First-principles data

PBEsol ΔSCF on r2SCAN+rVV10 geometries gives a surface Cu atom (bonded to 9 Cu, and to La of the adsorbate; level with the adsorbate-free surface's top heavy atom; one of 4 alike) beside reacted LaCp3 (split into C10H10La (on Cu) and C5H5 (on Cu)) on clean (111) surface of copper (adsorbed at a surface density of 1.14 × 10¹⁴ per cm²) (remark: its lab check passed, but had no case like this; other products may be lower) a core-level Cu 2p3/2 binding energy (from the Fermi level, calibrated to one measured line) of 932.62 eV and a core-level Cu 2p3/2 binding-energy shift (relative to the substrate's own line) of -0.19 eV.
LC-ωPBE-D3(BJ)/SMD//B3LYP-D4 predicts that the aqueous reaction of the OH⁻ ion with Ti(OH)3-NHTi(OH)3 (a model cluster for the oxidised surface of titanium nitride) that breaks the Ti–N bond (1 M etchant, +3 explicit H2O, hydrolytic cleavage) (remark: this method missed its lab check; the change with temperature is unreliable; the metal has fewer neighbors than in many solids, so may react far more easily than its film; the metal may hold too few waters; ωB97M-V's barriers on metals are below measured ones; forms with a further bridge, which can be much lower, were left out) has a log10 of the Eyring rate per bond in s⁻¹ (80 °C, 1 mol/L of etchant) of 9.9.
RPBE on rescaled rev-vdW-DF2 geometries predicts that substitutional Nb on a top-layer Si site of the Mo/Si-terminated tetragonal MoSi2(110) surface (remark: the same calculation in rev-vdW-DF2 missed its lab check on pure metals) has a substitution energy (Nb taken from solid Nb, Si returned to solid Si) of 0.26 eV and a segregation energy (from the like site 4.5 Å deep, negative if this site is favored) of -1.99 eV.
r2SCAN+rVV10 predicts that a loss peak (mostly the symmetric C-H stretch of CH3 bonded to C) in the infrared difference spectrum (after less before, reacting groups only, field normal to the surface, 20 cm-1 line width) of the step O-H* + O-Ru(EtCp)* → (O)2Ru* + EtCpH (earlier: Ru(EtCp)(dmpd) binds at O-H and loses dmpd as Hdmpd; dmpd = 2,4-dimethylpentadienyl) on amorphous SiO2 surface carrying 4.1 × 10¹⁴ OH/cm² (simulation cell of 1.5 nm²) (remark: such values missed their lab check in r2SCAN+rVV10; one small patch, and a learned potential made the glass; the product may have lower forms) has a harmonic wavenumber of 3019 cm-1.